First-principles data

Calculations on the O₂/GaP(110) adsorption system with a bare substrate (coverage 0.80 per nm², intact) with r²SCAN+rVV10 (remark: at best metastable, as a reacted form is lower in r2SCAN+rVV10) yield a q_ads (Bader, net) of -1.41 e, a VL shift upon adsorption of 0.17 eV and a modulus of the adsorbate's Hirshfeld-projected spin magnetic moment of 0.00 Bohr magnetons. With rev-vdW-DF2, we obtain for RuCl₂(CO)₃ on O/Ru(0001) at an O precoverage of 7.9 atoms/nm² (1.02 nm² cell) a total net Bader charge summed over the adsorbate atoms of -0.70 e, a work-function difference between the surface with and without the adsorbate of -0.06 eV and a top harmonic vibrational frequency of the adsorbed species of 2039 cm⁻¹. Calculations on CH3NCH2 adsorbed on Al-terminated Al3Ta(110) precovered with 8.6 O per nm² (1.4 nm² cell) with rev-vdW-DF2 (remark: the surface itself rearranges; the layer has a lower arrangement that the search missed; the search may have missed a lower arrangement of the layer) yield a total net Bader charge summed over the adsorbate atoms of -1.54 e, a work-function difference between the surface with and without the adsorbate of -0.54 eV and a top harmonic vibrational frequency of the adsorbed species of 2988 cm⁻¹. Calculations on CH2 adsorbed on Ir(111) precovered with 1.9 (MeCp) per nm² (1.61 nm² cell) with rev-vdW-DF2 (remark: an adsorbed state may be short-lived) yield a total net Bader charge summed over the adsorbate atoms of -0.27 e, a work-function difference between the surface with and without the adsorbate of -0.07 eV and a top harmonic vibrational frequency of the adsorbed species of 2951 cm⁻¹. Calculations on SiHCl₂ on Si-terminated IrSi(011) (cell axes b < a < c) pre-covered with 10.2 F/nm² (1.57 nm² cell) with rev-vdW-DF2 (remark: the surface itself rearranges; the layer rearranges into a lower form than its reference; the layer has a lower arrangement that the search missed; the search may have missed a lower arrangement of the layer; may include a further rebuilding of the surface) yield a total net Bader charge summed over the adsorbate atoms of 0.63 e, a work-function difference between the surface with and without the adsorbate of -0.19 eV and a top harmonic vibrational frequency of the adsorbed species of 1994 cm⁻¹. With rev-vdW-DF2, we obtain for AlH(CH₃)₂ adsorbed on the Cp-precovered, Al/Sc-terminated Al₃Sc(111) surface (3.0 Cp/nm²) (2.03 nm² cell) (remark: the surface itself rearranges; may include a further rebuilding of the surface) a total net Bader charge summed over the adsorbate atoms of -0.35 e, a work-function difference between the surface with and without the adsorbate of 0.20 eV and a top harmonic vibrational frequency of the adsorbed species of 3053 cm⁻¹. With rev-vdW-DF2, we obtain for SiH₃CH₃/PF₃-covered δ-Ni₂Si(100) (b < a < c, Ni-terminated, 2.9 PF₃/nm²) (1.05 nm² cell) (remark: it may split as it lands) a total net Bader charge summed over the adsorbate atoms of 0.11 e, a work-function difference between the surface with and without the adsorbate of -0.29 eV and a top harmonic vibrational frequency of the adsorbed species of 3033 cm⁻¹. With rev-vdW-DF2, we obtain for cyclo[C(CH3)(SiH2)CHCHCHCH] adsorbed on Si-terminated ZrSi2(021) (axes c < a < b) a total net Bader charge summed over the adsorbate atoms of -1.01 e, an adsorption-induced work function shift Δφ for a surface area of 0.92 nm² per adsorbate of -0.98 eV and a top harmonic vibrational frequency of the adsorbed species of 3114 cm⁻¹. Calculations on CHOH on acac-precovered Mo(321) (1.8 acac/nm²) (1.67 nm² cell, acac: acetylacetonate) with rev-vdW-DF2 (remark: the layer has a lower arrangement that the search missed) yield a total net Bader charge summed over the adsorbate atoms of -0.71 e, a work-function difference between the surface with and without the adsorbate of 0.09 eV and a top harmonic vibrational frequency of the adsorbed species of 3324 cm⁻¹. With rev-vdW-DF2, we obtain for Al(acac)(CH₃) adsorbed on Al-terminated Ni₂Al₃(101̄1) (acac: acetylacetonate) a total net Bader charge summed over the adsorbate atoms of -1.53 e, an adsorption-induced work function shift Δφ for a surface area of 1.21 nm² per adsorbate of -0.18 eV and a top harmonic vibrational frequency of the adsorbed species of 3060 cm⁻¹. Calculations on iPrOH adsorbed on GaN(0001), with OH on three in four of the top Ga atoms and H2O on the rest (coverage 0.95 per nm², intact) with r²SCAN+rVV10 (remark: the slab has an unscreened polarization field; the surface is metastable, as it has a lower form) yield a q_ads (Bader, net) of 0.01 e and a VL shift upon adsorption of -0.45 eV. With r²SCAN+rVV10, we obtain for CoCp2 adsorbed on chlorinated monoclinic HfO2(-111), with 2.3 terminal Cl and 6.9 bridging Cl per nm² (coverage 0.76 per nm², intact) (remark: the gap nearly closes, so it's sensitive to the cell and method) a q_ads (Bader, net) of 0.39 e, a VL shift upon adsorption of -1.47 eV and a modulus of the adsorbate's Hirshfeld-projected spin magnetic moment of 0.56 Bohr magnetons.